According to HSE, a Si dangling bond (backed by two C and one O) near the interface of SiO2 on 3C-SiC(001) (0.8 Å into the 3C-SiC from interface 1, total charge 0, reaction: Si• + HF → Si-F + H) (remark: one path at one site in one model; not checked against measurements) has a reaction energy referenced to isolated reactants, with the products fully separated of 0.51 eV.